We ran DFT (LDA) on Cs3KAu2Bi2 (Pm) (remark: doubtful: it relaxed to a cell whose proportions differ from the given one's by over 8%) and found that its cell volume per atom is 37 A^3/atom.
We ran DFT-r2SCAN on KLiS (P63/mmc) and found that its E_form is -1.4 eV per atom.
We ran DFT-PBEsol on Zn2ScPd2 (C2/m) (remark: without LO-TO splitting) and found that its highest-frequency Γ mode without LO–TO splitting is 233 1/cm.
We ran DFT-r2SCAN on B2 rhodium aluminide (Pm-3m) (+2% uniaxial deformation along [110]) and found that its cell volume per atom is 13 A^3/atom.